DFT results

Crystal  Symmetry  System  Method  Peak tensile stress σ$_{max}$ of the ideal crystal [GPa]  Critical tensile strain ε$_c$ at peak stress [%]
CuGa2AsS2  I-4m2  along: 0 0 1  r²SCAN  19.4  32